r2SCAN+rVV10 gives the band of the O-H stretch of weakly hydrogen-bonded OH bonded to Si (the lower in wavenumber of 2 such; one mode per cell) at the reacting site before the step Hf-O-H* + TiCl4 → Hf-O-TiCl3* + HCl (earlier: HfCl4 binds at O-H and loses Cl as HCl, then H2O replaces the grafted group's Cl with OH, releasing HCl (three times)) on hydroxylated (101) face of α-cristobalite SiO₂ with 4.9 OH nm⁻² present as single silanols (1.6 nm² cell) a mean length of the stretching bonds of 0.969 Å, a Cartesian force constant between the bond's two atoms (along the bond) of 46.8 eV/Å² and a hydrogen-bond length from H to O of 2.29 Å.

DFT-PBEsol predicts that the band of the symmetric C-H stretch of CH2 bonded to C and Si (mixed with the symmetric C-H stretch of CH3 bonded to O; one mode per cell) at the reacting site after the step N-H* + Si(nPr)(OMe)3 → N-Si(nPr)(OMe)2* + MeOH on NH₂/NH-terminated β-Si₃N₄(0001) (6.0 NH₂ nm⁻², 6.0 NH nm⁻²) (1.5 nm² cell) (remark: the product may have lower forms) has a mean length of the stretching bonds of 1.109 Å.